DFT results

1. FeNiSi2 (No. 4): PET-OMat-S (machine-learned potential) bulk modulus 206 GPa
2. ordered W0.5Mo0.5Se0.5Te1.5 (No. 156): HSEsol computed widest gap near the Fermi level 1.055 eV, computed gap between filled and empty levels 1.055 eV
3. Ba4PbS8Sn3 (No. 1): r2SCAN meta-GGA hole mass (harmonic mean over directions) 0.588 m_e, energy of mixing from BaSnS2 and BaPbS2 in the P21/c structure 2.408 meV/atom
4. ordered LaNI0.5Br0.5, two-dimensional structure: r²SCAN+D4 (remark: doubtful) electron affinity 4.4 eV
5. ordered W0.5Mo0.5GeSi (No. 8): GGA-PBE density of states within about 0.4 eV of the Fermi level 0.195 states/eV per atom
6. In6TeSe3S2, I substituting for S in a sheet, 1 in 6: MACE-MPA-0+D3(BJ) (machine-learned potential) substitution energy 0.1 eV
7. CNbTa (11-20) surface (No. 156), slab thickness = 4.7 Å: GGA-PBE density of states within about 0.2 eV of the Fermi level 0.842 states/eV per atom
8. ordered Ge0.5Si0.5C (No. 38), Ga-on-Ge substitution (site 3 of 3), site fraction 1/8: rev-vdW-DF2 lattice constant a 6.729 Å, lattice constant b 6.354 Å, lattice constant c 10.99 Å, mean distance from the doped site to its 3 nearest neighbours 1.905 Å, change in volume per atom 0.076 %
9. CuAu-ordered Al0.5Ga0.5As, Cd-on-Al substitution, site fraction 1/8: GGA-PBE (remark: doubtful: the cell isn't fully relaxed) substitution energy 1.4 eV
10. Ge2S3Sc2Se2 (No. 156): SCAN hole mass (harmonic mean over directions) 0.473 m_e
11. Mo2S3Se3W (No. 8), two-dimensional structure, 1-layer slab: SevenNet-l3i5+D3(BJ) (machine-learned potential) formation energy -0.7 eV per atom
12. c-Si (110) surface, 5.8 Å slab, dangling bonds saturated with H: vdW-DF-cx electron affinity 3.4 eV
13. BaCd2Sb2 (10-11) surface (No. 164), slab thickness = 7.3 Å: DFT-LDA computed band gap 0.7 eV
14. MoNi4Re (100) surface (No. 12), slab thickness = 11.5 Å: GGA-PBEsol (remark: doubtful: it includes the strain energy of another functional's geometry) surface energy 3.2 J/m²
15. ILiNiO6 (No. 149): vdW-DF2 (remark: doubtful) hole mass (harmonic mean over directions) 4.808 m_e
16. AuNi2TiZn2 (No. 99): r²SCAN+rVV10 density of states within about 0.2 eV of the Fermi level 0.689 states/eV per atom
17. CoNi4PdSi12 (No. 65): DFT-LDA computed band gap 0.0 eV
18. B2 ClK, S-on-Cl substitution, site fraction 1/16: GGA-PBEsol computed widest gap near the Fermi level 3.991 eV, computed gap between filled and empty levels 0.000 eV [observed: undoped ClK (phase not stated): band gap 8.7 eV (crystal band edge)]
19. SnGeSi8 (P1): GGA-PBEsol hole mass (harmonic mean over directions) 0.195 m_e, shear modulus (Hill average) 54.95 GPa, Young's modulus (Hill average) 135.3 GPa, highest zone-centre vibration of the computed cell 491.7 cm⁻¹, energy of mixing from GeSi4 and SnSi4 in the C2 structure 3.314 meV/atom, Poisson's ratio (Hill average) 0.231
20. Ni2V, film, in (001) orientation,, roughly 8 angstroms thick: GGA-PBEsol density of states within about 0.2 eV of the Fermi level 1.416 states/eV per atom
21. SnSi2 (P3m1), neutral Sn-on-Si antisite (next to 1 Si and 3 Sn), 24-atom cell, Si-rich: optB88-vdW (remark: doubtful: it includes the strain energy of another functional's geometry) formation energy 0.1 eV
22. CoCu (No. 10): PET-OMat-S (machine-learned potential) (remark: without LO-TO splitting) highest zone-center phonon frequency 266 cm⁻¹
23. low-temperature Ni3Sn2 (001) surface, slab thickness = 12.3 Å: r2SCAN meta-GGA work function 4.7 eV
24. double perovskite Ba2NbO6Y (110) surface, slab thickness = 8.9 Å: GGA-PBEsol surface energy 1.3 J/m²